Computed values

Task: estimate the binary-encounter-Bethe (BEB) theory on Hartree-Fock orbitals with an ωB97M-V threshold result for gaseous Y(SH)2 (name: bis(sulfanyl)yttrium) (remark: not checked against measurements; Hartree-Fock's electronic state may differ from DFT's).
Answer: electron collisional ionisation rate coefficient in a Maxwellian plasma with kT_e = 2 eV 1.7e-15 m³/s, electron collisional ionisation rate coefficient in a Maxwellian plasma with kT_e = 3 eV 8.1e-15 m³/s, electron collisional ionisation rate coefficient in a Maxwellian plasma with kT_e = 5 eV 3.5e-14 m³/s and electron collisional ionisation rate coefficient in a Maxwellian plasma with kT_e = 10 eV 1.3e-13 m³/s

Task: estimate the r2SCAN meta-GGA result for the (0001) 1SSF(3,1) in hexagonal silicon carbide [P63mc, No. 186] (4H polytype, Zhdanov numbers counted towards the Si face, under 3% tensile strain along the plane's normal, counting the work against that constant stress, repeated every 52 Å) (remark: not checked against measurements; a shift away from the gap comes only from the repetition).
Answer: theoretical decrease in band gap 0.115 eV, ΔE_VBM (E_VBM minus that of the perfect crystal) -0.003 eV and conduction-band-edge shift with respect to the defect-free crystal, ΔE_CBM -0.118 eV